Computed values

Q: What does r2SCAN+rVV10 give for cubic SrO (100) on tetragonal CaMoO4 (001)?
A: The ideal work of separation is 0.597 J/m^2, the d_min (film–substrate) is 2.62 Å and the interfacial dipole shift is -0.359 eV.

Task: estimate the r2SCAN+rVV10 result for R-3m Ca2PI(10-14) on Pm-3m SrTiO3(100).
Answer: ideal work of separation 0.962 J/m^2, d_min (film–substrate) 2.31 Å and interfacial dipole shift -0.166 eV

Q: What does r2SCAN+rVV10 give for rhombohedral Ni3Se2 (10-11) on cubic BaZrO3 (100) (remark: this method failed a lab check: work of separation)?
A: The ideal work of separation is 0.910 J/m^2.

Task: estimate the r2SCAN+rVV10 result for TaC (001) covered by Cu (111).
Answer: ideal work of separation 2.53 J/m^2, work of adhesion (capped at twice the metal surface energy) 2.53 J/m^2, wetting angle θ 68.7 degrees and equilibrium interface separation deq 2.27 Å

Q: What does r2SCAN+rVV10 give for P63/mmc Zn(0001) on P63/mmc BN(0001) (remark: this method failed a lab check: work of separation)?
A: The ideal work of separation is 0.394 J/m^2.

Task: estimate the r2SCAN+rVV10 result for hexagonal Nb3S4 (10-10) on cubic CuI (110) (remark: this method failed a lab check: work of separation).
Answer: ideal work of separation 0.885 J/m^2

Task: estimate the r2SCAN+rVV10 result for hexagonal CaP (10-10) on cubic CaS (100).
Answer: ideal work of separation 0.746 J/m^2, d_min (film–substrate) 2.79 Å and interfacial dipole shift 0.107 eV

Task: estimate the r2SCAN+rVV10 result for monoclinic SrNb2O6 (011) on orthorhombic Cd2GeAs4 (100).
Answer: ideal work of separation 0.584 J/m^2, d_min (film–substrate) 1.90 Å and interfacial dipole shift -2.63 eV

Task: estimate the r2SCAN+rVV10 result for cubic HfO2 (110) on rhombohedral BaTiF6 (01-12).
Answer: ideal work of separation 2.03 J/m^2, d_min (film–substrate) 1.78 Å and interfacial dipole shift 0.528 eV

Task: estimate the r2SCAN+rVV10 result for cubic Li (100) on hexagonal PdTe (10-10).
Answer: ideal work of separation 2.12 J/m^2, d_min (film–substrate) 2.54 Å and contact potential difference -1.89 eV

Task: estimate the r2SCAN+rVV10 result for Re(0001) on ZnO(10−10) (wurtzite structure) (remark: this method failed a lab check: a work of adhesion's change between two substrates).
Answer: ideal work of separation 1.94 J/m^2, work of adhesion (capped at twice the metal surface energy) 1.94 J/m^2 and wetting angle θ 113 degrees

Task: estimate the r2SCAN+rVV10 result for cubic LaTe (100) on cubic SnTe (110), lattice match 3 (remark: this method failed a lab check: work of separation).
Answer: ideal work of separation 1.01 J/m^2